Simulation summary

| crystal | space group | functional | ΔE to next VB (same spin) [eV] |
|---|---|---|---|
| Bi2NiTiO6 | P2_1/c | r2SCAN+U | 0.00 |